Simulation summary

Q: What does DFT-r2SCAN give for orthorhombic Tb2Rh3Sn5 [Cmc21]?
A: The ρ is 9.62 g/cm³, the formation energy with respect to competing phases is -17 meV/atom and the density of states at the Fermi level is 0.40 per eV per atom.

Task: estimate the DFT-r2SCAN result for Gd2Zr2N3 [C2/m].
Answer: ρ 8.05 g/cm³, formation energy with respect to competing phases 41 meV/atom, cohesion energy 6.43 eV per atom and density of states at the Fermi level 0.28 per eV per atom

Q: What does DFT-r2SCAN give for cubic Hf4BN3 [Pm-3m]?
A: The ρ is 13.15 g/cm³, the formation energy with respect to competing phases is 0 meV/atom, the cohesion energy is 7.42 eV per atom and the density of states at the Fermi level is 0.26 per eV per atom.

Task: estimate the DFT-r2SCAN result for BaMg2O3 [Cmc21].
Answer: ρ 4.29 g/cm³, formation energy with respect to competing phases 90 meV/atom and cohesion energy 5.14 eV per atom

Q: What does DFT-r2SCAN give for Au2InBi [Pm]?
A: The ρ is 12.89 g/cm³, the formation energy with respect to competing phases is 46 meV/atom, the cohesion energy is 2.99 eV per atom and the density of states at the Fermi level is 0.38 per eV per atom.

Task: estimate the r2SCAN+U+rVV10 result for triclinic copper(II) hexafluorotitanate [P-1].
Answer: ρ 3.89 g/cm³ and formation energy with respect to competing phases -25 meV/atom

Task: estimate the DFT-r2SCAN result for rhombohedral Fe3CoGa [R-3m].
Answer: ρ 8.33 g/cm³, formation energy with respect to competing phases 38 meV/atom, cohesion energy 4.45 eV per atom and density of states at the Fermi level 0.58 per eV per atom

Task: estimate the DFT-HSE06 result for SrCa3V12O32 [C2/m].
Answer: ρ 3.38 g/cm³ and formation energy with respect to competing phases 17 meV/atom

Task: estimate the DFT-r2SCAN result for tetragonal Sr7Pb3N2 [I4/mmm].
Answer: ρ 5.55 g/cm³, formation energy with respect to competing phases 99 meV/atom, cohesion energy 3.24 eV per atom and density of states at the Fermi level 0.44 per eV per atom

Task: estimate the r2SCAN0 result for Lu8Y7SbO24 [P-3m1].
Answer: ρ 7.20 g/cm³ and formation energy with respect to competing phases 135 meV/atom

Experimentally, BeTe (F-43m) has a density of 5.09 g/cm³ (zincblende, calculated density) and a cohesive energy of 661 kJ/mol (heats of formation).
Q: What does r2SCAN+rVV10 give for B3 beryllium telluride?
A: The ρ is 5.03 g/cm³, the formation energy with respect to competing phases is -460 meV/atom and the cohesion energy is 3.64 eV per atom.

Task: estimate the DFT-r2SCAN result for monoclinic Ba24YSc23O60 [Pm].
Answer: ρ 5.26 g/cm³, formation energy with respect to competing phases 22 meV/atom and cohesion energy 6.35 eV per atom

Task: estimate the DFT-PBEsol result for Ho8CoCu8Pb7 [Fmm2].
Answer: ρ 11.10 g/cm³, formation energy with respect to competing phases 92 meV/atom and density of states at the Fermi level 0.47 per eV per atom

Task: estimate the r2SCAN+rVV10 result for Sc5Se5S2 [C2/m].
Answer: ρ 4.49 g/cm³, formation energy with respect to competing phases 64 meV/atom, cohesion energy 5.39 eV per atom and density of states at the Fermi level 0.20 per eV per atom

Task: estimate the r2SCAN+rVV10 result for monoclinic Hf6OsMo11O48 [Cm].
Answer: ρ 5.18 g/cm³, formation energy with respect to competing phases 38 meV/atom and cohesion energy 6.29 eV per atom

In the lab, Ca2PbSi3O9 (P-1) shows a density of 4.31 g/cm³ (margarosanite).
Task: estimate the DFT-r2SCAN result for margarosanite (Ca2PbSi3O9).
Answer: ρ 4.35 g/cm³, formation energy with respect to competing phases -4 meV/atom and cohesion energy 6.08 eV per atom